First-principles data

We ran r2SCAN+SOC on the (100) surface of Au2Ag2SnBi (I4mm) (4.1 Å film) (remark: doubtful: it includes the strain energy of another functional's geometry) and found that its E_surf is 0.65 J m⁻².
When the Y2IrNi (1 0 0) surface (P21/m) (d_slab = 15.6 Å) is calculated with r2SCAN, the E_surf is 1.00 J m⁻².
When the AuCu I (1 0 1) surface (d_slab = 6.6 Å) is calculated with WC (remark: doubtful: it includes the strain energy of another functional's geometry), the E_surf is 1.48 J m⁻².
When the (311) surface of L12 TiPd3 (Pm-3m) (5.8 Å film) is calculated with LDA (remark: doubtful: it includes the strain energy of another functional's geometry), the E_surf is 2.50 J m⁻².
We ran PET-OMAD-S (machine-learned potential) on the (11-20) surface of InAlBP3 (P3m1) (3.7 Å film) and found that its E_surf is 0.45 J m⁻².
We ran PET-MAD-S 1.6 (machine-learned potential) on the BaScAs (1 0 1) surface (P4/nmm) (d_slab = 4.0 Å) and found that its E_surf is 0.63 J m⁻².
We ran r2SCAN on the (100) surface of LaAgOSe (P4/nmm) (6.1 Å film) and found that its E_surf is 0.94 J m⁻².
We ran HSE06 on the (10-10) surface of Ni2Si (P-62m) (22.1 Å film) (remark: doubtful: it includes the strain energy of another functional's geometry) and found that its E_surf is 2.29 J m⁻².
When the FeCo4Pt (10-10) surface (P6/mmm) (d_slab = 13.8 Å) is calculated with PBEsol, the E_surf is 2.58 J m⁻².
When the PtTe (1 0 1) surface (P42/mmc) (d_slab = 10.2 Å) is calculated with HSE06 (remark: doubtful: it includes the strain energy of another functional's geometry), the E_surf is 0.60 J m⁻².
When the Ga2MnWO8 (1 0 0) surface (Cmmm) (d_slab = 9.5 Å) is calculated with PBEsol, the E_surf is 1.97 J m⁻².
When the Ru5Rh (10-10) surface (R32) (d_slab = 5.4 Å) is calculated with PET-OMat-S (machine-learned potential), the E_surf is 3.17 J m⁻².
We ran PBEsol on the (100) surface of BaRuZnP (P4/nmm) (5.9 Å film) and found that its E_surf is 1.01 J m⁻².
We ran r2SCAN on the Mg2LaPd (1 1 0) surface (Cmcm) (d_slab = 11.9 Å) and found that its E_surf is 1.06 J m⁻².
We ran rMS-RPBEl on the Rh2CoAl (1 1 0) surface (Fm-3m) (d_slab = 8.3 Å) (remark: doubtful: it includes the strain energy of another functional's geometry) and found that its E_surf is 2.01 J m⁻².
We ran r2SCAN on the CaY2Te3 (0 1 0) surface (Immm) (d_slab = 6.1 Å) and found that its E_surf is 0.36 J m⁻².